First-principles data

* Ce2Ru5Si4 [Fmmm]: r2SCAN formation energy -0.80 eV/atom